| crystal | system | theory | remark | result |
|---|---|---|---|---|
| BaTiO$_3$ perovskite | (001) epitaxial film at a biaxial misfit strain of 0%, R3m phase | LDA | not checked against measurements | ΔE$_{strain}$ relative to the unstrained structure 0.1 meV per formula unit; avg. in-plane stress (tensile +, compressive −) 0.0 GPa |
| lone W atom on a substrate-free h-BN monolayer having a single vacancy at an N site | where the adatom comes to rest from above, 2D periodic sheet model with 71 atoms | HSE06+rVV10 on r2SCAN+rVV10 geometries | - | top filled electronic level, measured from the vacuum level on the side where the atom sits -4.76 eV; E$_{LUMO}$ vs. vacuum level on the side with the atom -2.92 eV |
| gas-phase dissociation Ru(C6H6)(cod)⁺ → Ru(cod)⁺ + C6H6 | cod: 1,5-cyclooctadiene | ωB97M-V//ωB97X-D3(BJ) | not checked against measurements | 0 K dissociation energy 2.51 eV |
| P-4m2 phase of Si$_3$Ge in which tellurium substitutes for 4.17% of the silicon atoms (1.5×10²¹ dopants per cm³) | ordered alloy, periodic array of neutral dopants, site beside 2 Si and 2 Ge, at the undoped r2SCAN lattice, site symmetry mm2, no spin-orbit coupling | HSE06 on r2SCAN geometries | this method missed its lab check; another form is close in energy, and other methods may prefer it | theoretical band gap change of the undoped host at the same electron concentration in a jellium background -0.111 eV |
| amorphous SiO$_2$ with one added In atom | charge state q = +1, arithmetic mean over cells | DD-PBE0 on r2SCAN geometries | the same calculation in r2SCAN missed its lab check; a learned potential made the glass | E$_m$ (10 Å, from lowest-energy site) 0.81 eV |
| bare copper(111) | reaction C2H3O2* + H2 → AcOH + H* at a full inhibitor layer of acetic acid (bound by AcOH → C2H3O2* + ½ H2; 6.7 per nm²), cell footprint 1.48 nm² | RPBE//r2SCAN+rVV10 | r2SCAN+rVV10 missed its lab check on layers' densities and losses | reaction energy from the separated reactants to the separated products, with the surface annealed -0.89 eV |
| the reaction Al(CH3)BrCl* → Al(CH3)Cl* + Br* on Al-terminated Al3Ta(110) | - | rev-vdW-DF2 | this method missed its lab check | forward barrier E$_a$,fwd, referenced to the adsorbed reactant 0.43 eV; transition-state energy relative to the gas-phase reactant -1.62 eV |
| nitrogen substituting for sulfur in a free-standing 2H Janus MoSSe single layer | - | HSE06 | such sites, shapes and spins missed their lab check | total spin moment, charge state -1 0.0 μ_B; nearest-neighbor N–Mo distance in charge state -1 1.99 Å; Bader (QTAIM) charge of the N atom, q = -1 -1.19 e |
| AlCl3 adsorbed on bare θ-TaN(0001), ending in Ta | coverage 1.12 per nm², intact | r2SCAN+rVV10 | this method missed its lab check; counts from the monomer, though the vapour can be largely dimers; the surface is metastable, as it has a lower form; at best metastable, as a reacted form is lower in r2SCAN+rVV10 | adsorption energy, defined as E(adsorbate/surface) − E(surface) − E(free adsorbate) -2.93 eV |
| gas-phase dissociation B(allyl)Me2⁺ → B(allyl)Me⁺ + CH3 | - | ωB97M-V//ωB97X-D3(BJ) | not checked against measurements | 0 K dissociation energy 1.68 eV |
| an extra Mg atom in amorphous TiO2 | Fermi level at mid-gap | r²SCAN | not checked against measurements; a learned potential made the glass | q of the most stable charge state 2 e |
| aqueous reaction between Si(NH$_2$)$_3$(NHSi(NH$_2$)$_3$) and H$_2$O yielding Si(NH$_2$)$_4$ plus Si(OH)(NH$_2$)$_3$ | in pure water, 1 M undissociated molecules, continuum solvation only | r2SCAN-D4/SMD//B3LYP-D4 | checked against only a few measurements | reaction free energy at 25 °C -46.1 kJ/mol |